Simulation summary

* Hf3NbN4 (P-1), C2/m order with 42% unlike pairs: PBE density of states N(E) averaged over approximately E_F ± 0.4 eV 0.308 states/eV per atom